DFT results

Y₆SbP₂Se₃ (space group P-1), As_P, 1 in every 6 substituted by mBEEF → average DOS within approximately ±0.4 eV of the Fermi level 0.317 states/eV per atom
Ce₄S₅O₃ (space group P-43m) by HSE06 → atomic volume 19.3 Å^3/atom
Ba₄Mg₄Ag₄Al₃Ga (space group R3m) by r2SCAN → enthalpy of formation -0.21 eV per atom
LaYPdCu (space group F-43m) by optPBE-vdW → calculated band gap 0.00 eV
CaMgSc₄O₈ (space group R3m), Bi_Ca, 1 in every 4 substituted by HSE06 → calculated largest energy gap near the Fermi level 4.133 eV, calculated energy gap between occupied and unoccupied states 0.000 eV
Pd₃Cu₂Sb (space group P2/m) by PET-OMAD-S (machine-learned potential) → atomic volume 14.5 Å^3/atom
Sr₅Al₆ (space group P-6m2), neutral V_Sr (14-fold site), 33-site supercell by r2SCAN → average outward movement of the atoms coordinating the defect site -0.100 Å, largest host-atom relaxation distance 0.592 Å
SrLa₃MgIn₃ (space group R3m) by r2SCAN → enthalpy of formation -0.51 eV per atom